ZnCu<sub>2</sub>NiLi<sub>2</sub> in C2/m by DFT (r2SCAN) => ρ 5.48 g/cc, E<sub>coh</sub> per atom 2.93 eV atom⁻¹, total density of states (TDOS) at E<sub>F</sub> 0.34 per eV per atom
In<sub>5</sub>Pd<sub>4</sub>Ni in P4/mmm by DFT (r2SCAN) => ρ 10.36 g/cc, energy relative to competing phases 35 meV per atom, E<sub>coh</sub> per atom 3.78 eV atom⁻¹, total density of states (TDOS) at E<sub>F</sub> 0.33 per eV per atom
SnTlSbO<sub>6</sub> in P-42<sub>1</sub>m by r²SCAN+rVV10 => ρ 7.93 g/cc, E<sub>coh</sub> per atom 4.34 eV atom⁻¹
C5H2N3Cl in P1 by r²SCAN+D4 => ρ 1.63 g/cc, energy relative to competing phases 367 meV per atom
LiKN in I4/mmm, non-spin-polarized by r²SCAN+rVV10 => ρ 2.42 g/cc, E<sub>coh</sub> per atom 2.38 eV atom⁻¹
As2Co2MnTa in I-42d by DFT-PBE => ρ 9.22 g/cc, E<sub>coh</sub> per atom 4.98 eV atom⁻¹, total density of states (TDOS) at E<sub>F</sub> 0.38 per eV per atom
IrErGe<sub>3</sub> in I4mm by DFT-PBE => ρ 9.94 g/cc, total density of states (TDOS) at E<sub>F</sub> 0.25 per eV per atom
ScMgCsSe<sub>3</sub> in Cmcm by r²SCAN+rVV10 => ρ 4.22 g/cc, E<sub>coh</sub> per atom 4.21 eV atom⁻¹
CuCaN in P4<sub>2</sub>/mmc by DFT (r2SCAN) => ρ 4.30 g/cc, energy relative to competing phases -62 meV per atom, E<sub>coh</sub> per atom 4.25 eV atom⁻¹
AlAuCa in Pnma by DFT (r2SCAN) => ρ 6.88 g/cc, energy relative to competing phases -56 meV per atom, E<sub>coh</sub> per atom 3.78 eV atom⁻¹, total density of states (TDOS) at E<sub>F</sub> 0.34 per eV per atom
SrUO4 in R-3m by DFT (r2SCAN) => ρ 7.86 g/cc, energy relative to competing phases -64 meV per atom, E<sub>coh</sub> per atom 6.55 eV atom⁻¹
AuCaGe in P-6m2 by DFT (r2SCAN) => ρ 8.10 g/cc, energy relative to competing phases 31 meV per atom, E<sub>coh</sub> per atom 3.89 eV atom⁻¹, total density of states (TDOS) at E<sub>F</sub> 0.29 per eV per atom
Fe2V4O13 in C2 by r²SCAN+U => ρ 1.99 g/cc; vs observed: Fe2V4O13 (phase not stated): density = 3.12 g/cm³ (crystalline phase)
pentaniobium trisilicide in I4/mcm by DFT (r2SCAN) => ρ 7.13 g/cc, energy relative to competing phases 44 meV per atom, E<sub>coh</sub> per atom 6.46 eV atom⁻¹, total density of states (TDOS) at E<sub>F</sub> 0.47 per eV per atom; vs observed: density = 7.16 g/cm³
OsMn<sub>3</sub>N in Pm-3m by DFT (r2SCAN) => ρ 10.27 g/cc, E<sub>coh</sub> per atom 4.75 eV atom⁻¹, total density of states (TDOS) at E<sub>F</sub> 0.658 per eV per atom
LiCoNiSn in F-43m, no spin by DFT (r2SCAN) => ρ 7.84 g/cc, E<sub>coh</sub> per atom 3.59 eV atom⁻¹, total density of states (TDOS) at E<sub>F</sub> 0.647 per eV per atom